Calculated properties

- Zn₂SeS (space group P3m1), -1% uniaxial strain along [11-20]: PET-OMat-S (machine-learned potential) elastic strain energy 0.547 meV atom⁻¹, uniaxial stress (+ tensile, − compressive) -0.814 GPa